Calculated properties

Q: What does PBEsol give for a neutral Au-site vacancy in trigonal Mg4Au2Ag3 (space group P-3m1) (36-atom cell, from the pure elements)?
A: The formation energy E_f is 1.56 eV.

Q: What does LDA give for a neutral Ti-on-Cu antisite (16-fold site) in TiCu5 (space group F-43m) (24-atom cell, Cu-rich) (remark: doubtful: it includes the strain energy of another functional's geometry)?
A: The formation energy E_f is 0.09 eV.

Task: estimate the AM05 result for neutral Al on the Cu site in orthorhombic PtAgCuAl3 (space group Pmm2) (24-atom cell, from the pure elements) (remark: doubtful: it includes the strain energy of another functional's geometry).
Answer: formation energy E_f 0.23 eV

Task: estimate the PET-OMat-S (machine-learned potential) result for the neutral Si self-interstitial in beta-Si3N4 (28-atom cell, N-rich).
Answer: formation energy E_f 8.93 eV